First-principles data

With r²SCAN+rVV10, we obtain for the band of the Si-H stretch of SiH3 bonded to O (the higher in wavenumber of 2 such; 2 modes per cell) at the reacting site after the step O-H* + SiH3(NiPr2) → O-SiH3* + HNiPr2 on a-SiO$_{2}$ surface at a coverage of 4.1 OH/nm² (A$_{cell}$ = 1.5 nm²) (remark: such values missed their lab check in r2SCAN+rVV10; one small patch, and a learned potential made the glass; the product may have lower forms) a harmonic wavenumber (intensity-weighted mean) of 2255 cm-1, an anharmonic wavenumber (Morse estimate) of 2180 cm-1 and a harmonic wavenumber with D in place of H of 1622 cm-1.
With DFT (PBEsol), we obtain for the band of the rock of CH3 bonded to Si (mixed with the wag of SiH2 bonded to C and Si; Si-C stretch of CH3 bonded to Si; the lower in wavenumber of 2 such; one mode per cell) at the reacting site after the step SiH3CH3(g) → SiH2CH3* + H* (at two bonded surface atoms (bare Si and bare Si)) on otherwise H-saturated Si(110) surface (A$_{cell}$ = 1.3 nm²) (remark: the product may have lower forms) a harmonic wavenumber of 641 cm-1.
Calculations on the band of the N-H stretch of hydrogen-bonded NH2 bonded to Si (one mode per cell) at the reacting site after the step N-H* + Hf(NEtMe)4 → N-Hf(NEtMe)3* + HNEtMe on (0001) face of beta-Si$_{3}$N$_{4}$ carrying 6.0 NH$_{2}$ sites and 6.0 NH sites per nm² (A$_{cell}$ = 1.5 nm²) with r²SCAN+rVV10 (remark: such values missed their lab check in r2SCAN+rVV10; the product may have lower forms) yield a harmonic wavenumber of 3385 cm-1 and a harmonic wavenumber with D in place of H of 2456 cm-1.
Calculations on the complex formed by an O vacancy defect and an interstitial H atom (Vac$_{\mathrm{O}}$–H$_{\mathrm{i}}$) in sapphire (aluminum oxide) (charge -1, C1 symmetry, local vibrational mode: the 2nd highest of 3, a bend or wag of H across its bonds to Al and Al) with HSE06 at r²SCAN's lattice yield a harmonic wavenumber of 1234 cm-1.
With PBEsol at r²SCAN's lattice, we obtain for a vacancy of C next to interstitial H in 4H-SiC (P63mc) (4H polytype, charge -1, C1 symmetry, local vibrational mode: the highest of 2, an asymmetric Si-H-Si stretch) (remark: rough, as the stretch pulls hard on its neighbours) a harmonic wavenumber (96-site cell) of 1594 cm-1.
Calculations on the band of the bend of OH bonded to two Hf (mixed with the skeletal bend at OH bonded to two Hf; symmetric Hf-O stretch of OH bonded to two Hf; the 5th highest in wavenumber of 5 such; 2 modes per cell) at the reacting site before the step O-H* + O-HfCl3* → (O)2HfCl2* + HCl (earlier: HfCl4 binds at O-H and loses Cl as HCl) on hydroxylated monoclinic HfO$_{2}$(-111) with terminal and bridging OH densities of 2.3 and 2.3 nm⁻² respectively (A$_{cell}$ = 1.3 nm²) with DFT (PBEsol) (remark: such values missed their lab check in r2SCAN+rVV10; less sure, as it couples to atoms that were held) yield a harmonic wavenumber (intensity-weighted mean) of 481 cm-1.